DFT (PBEsol) gives BaO$_{4}$IBr (space group Aea2) a mean electronic relative permittivity of 4.059 and a long-wavelength refractive index (mean over directions) of 2.015.
DFT (PBEsol) predicts that ScInN2 (space group R3m) (remark: doubtful) has a mean electronic relative permittivity of 7.397 and a long-wavelength refractive index (mean over directions) of 2.720.
DFT (PBEsol) predicts that Rb5TlC2O6F2 (space group Pm) has a mean electronic relative permittivity of 2.700 and a long-wavelength refractive index (mean over directions) of 1.643.
r²SCAN+D4 gives wurtz-stannite Cu$_{2}$MgSiS$_{4}$ (under biaxial strain of +1.5% in the (001) plane, other dimensions fixed) a mean electronic relative permittivity of 5.963 and a long-wavelength refractive index (mean over directions) of 2.442.
r²SCAN+D3(BJ) gives ZnCsSbBr$_{6}$ (space group P312) a mean electronic relative permittivity of 3.481, a long-wavelength refractive index (mean over directions) of 1.866 and a birefringence (extraordinary less ordinary index) of -0.253.
r²SCAN+D3(BJ) predicts that Mg$_{2}$SiO$_{4}$ (space group Fd$\bar{3}$m) has a mean electronic relative permittivity of 2.898, a long-wavelength refractive index (mean over directions) of 1.702 and a birefringence (extraordinary less ordinary index) of 0.000. Experimentally, Mg2SiO4 (forsterite, Pnma) has a size of the birefringence of 0.035 (at 589 nm, gamma minus alpha). Experimentally, Mg2SiO4 (olivine) has a refractive index of 1.651 (at 589 nm, mean index).
r2SCAN meta-GGA gives CsK3Au2Bi2 (space group Pm) (remark: doubtful) a mean electronic relative permittivity of 7.698 and a long-wavelength refractive index (mean over directions) of 2.775.
r2SCAN meta-GGA gives Sn$_{2}$CdZnO$_{6}$ (space group R3) a mean electronic relative permittivity of 4.450 and a long-wavelength refractive index (mean over directions) of 2.110.
AK13 predicts that BiCdBaF (space group P4/nmm) (remark: doubtful) has a mean electronic relative permittivity of 9.121 and a long-wavelength refractive index (mean over directions) of 3.020.
r²SCAN+D4 predicts that InCsSe (space group C2/m) has a mean electronic relative permittivity of 4.949 and a long-wavelength refractive index (mean over directions) of 2.224.
r²SCAN+D3(BJ)-ATM gives TiAgNaRb$_{2}$Se$_{4}$ (space group C222) (under an applied pressure of 8 GPa) (remark: doubtful) a mean electronic relative permittivity of 5.335 and a long-wavelength refractive index (mean over directions) of 2.310.
DFT-LDA gives CaH$_{4}$O$_{2}$Br$_{2}$ (space group C2/m) a mean electronic relative permittivity of 2.564 and a long-wavelength refractive index (mean over directions) of 1.601.